Simulation summary

Formula; Symmetry; Functional; Remark; Harmonic average of the effective mass of holes over crystal directions [mₑ]
lead scandium niobium oxide (Pb₂ScNbO₆); P4/mmm, tetragonal; PBEsol; doubtful; 0.458